DFT results

r2SCAN predicts that the (1 1 0) zinc blende BePo surface (12.3 Å film) has an ionization potential (IP) of 4.93 eV. PBEsol predicts that the (0 1 0) K2 Li2 S4 Th1 surface (C2/m) (4.1 Å film) has an ionization potential (IP) of 4.72 eV. BEEF-vdW predicts that a sheet of InBr3 (C2/m) (3 layers) has an ionization potential (IP) of 7.58 eV. LDA gives a two-dimensional (2D) nanosheet of ordered MoSe1.5Te0.5 (remark: doubtful) an ionization potential (IP) of 5.54 eV. PBEsol predicts that the (1 0 0) As1 O5 Ta1 surface (P4/n) (10.0 Å film) has an ionization potential (IP) of 7.68 eV. PBEsol gives the (1 0 0) In1 N3 Sc1 Y1 surface (P4/nmm) (9.9 Å film) an ionization potential (IP) of 3.85 eV. r2SCAN predicts that the (110) surface of K2Li2SnTe4 (Fmm2) (13.0 Å film) has an ionization potential (IP) of 5.64 eV. HSE06 predicts that the (11-20) Ag1 P1 Sr1 surface (P63/mmc) (6.5 Å film) has an ionization potential (IP) of 4.30 eV. HISS gives the (100) surface of B5P2AsSb2 (C2) (7.7 Å film) an ionization potential (IP) of 5.34 eV. LDA gives the (0 1 0) K1 Rb1 Se5 surface (Cm) (8.4 Å film) an ionization potential (IP) of 4.36 eV. HSE06+D3(BJ) predicts that a two-dimensional (2D) nanosheet of Co1 O2 (R-3m) (2 layers) has an ionization potential (IP) of 9.46 eV. PBEsol gives the (0 1 0) Cd2 Mg1 S3 surface (Immm) (10.7 Å film) an ionization potential (IP) of 5.17 eV. PBEsol predicts that the (010) surface of Ga3Al2NP4 (Cm) (7.5 Å film) has an ionization potential (IP) of 5.58 eV. HSE12+SOC gives the (1 0 0) N2 Sr1 Ti1 surface (P4/nmm) (9.6 Å film) an ionization potential (IP) of 4.15 eV. r2SCAN predicts that a (100) slab of ordered Hg0.5Zn0.5S (about 10 Å thick (on the ordered crystal's own axes), with Se for the outermost S) has an ionization potential (IP) of 5.86 eV. PBEsol predicts that a sheet of InS has an ionization potential (IP) of 6.38 eV. PBEsol+SOC predicts that the (0001) surface of U2N3 (P-3m1) (5.7 Å film) has an ionization potential (IP) of 4.02 eV. vdW-DF3-opt2 predicts that the (0 0 1) F4 Hg1 Na2 surface (C2/m) (10.2 Å film) has an ionization potential (IP) of 6.74 eV. BEEF-vdW gives the (0 0 1) Cu2 Hf1 S1 Se2 surface (C2/m) (19.9 Å film) an ionization potential (IP) of 4.78 eV. PBEsol predicts that the (0 1 0) Nb1 O4 Sc1 surface (C2/c) (10.5 Å film) (remark: doubtful: the cells may differ in a second way, such as a distortion that only some of them made, so their differences needn't come from the stated change) has an ionization potential (IP) of 6.65 eV. PBEsol predicts that the (0 0 1) Br1 Cs1 I2 surface (Pnma) (9.7 Å film) has an ionization potential (IP) of 6.00 eV. HISS predicts that the (1 1 0) chalcopyrite LiAlTe2 surface (20.2 Å film) has an ionization potential (IP) of 6.51 eV. HISS+SOC gives the (1 0 0) ordered In0.8Ga0.2P0.8As0.2 surface (I-4m2) (4.1 Å film) an ionization potential (IP) of 5.82 eV. SOGGA predicts that the (0 1 0) ordered Cd0.4Hg0.4Zn0.2S surface (Cm) (4.1 Å film) has an ionization potential (IP) of 5.75 eV. r²SCAN+SOC gives the (10-10) Ca1 Pb2 Te3 surface (P-3m1) (11.8 Å film) an ionization potential (IP) of 4.96 eV. LDA predicts that the (11-20) ordered Mg0.25Cd0.75S0.75Se0.25 surface (P3m1) (4.1 Å film) has an ionization potential (IP) of 6.36 eV. TASK gives the (1 1 0) Ni1 Ru1 Sb2 Ti2 surface (I-42d) (8.5 Å film) an ionization potential (IP) of 3.91 eV. r2SCAN gives the (11-20) Cd1 S2 Sn1 surface (P63mc) (6.0 Å film) an ionization potential (IP) of 5.32 eV. HSE06 gives the (0 1 0) ordered Sc0.2In0.8N surface (Cm) (7.0 Å film) an ionization potential (IP) of 5.31 eV. HSE06 predicts that the (11-20) F6 Ra1 W1 surface (R-3m) (3.8 Å film) has an ionization potential (IP) of 4.23 eV. PBEsol predicts that the (010) surface of In3PSb2 (Cm) (13.4 Å film) has an ionization potential (IP) of 4.62 eV. HSE06 gives the (110) surface of YTaO4 (I41md) (9.8 Å film) an ionization potential (IP) of 8.17 eV.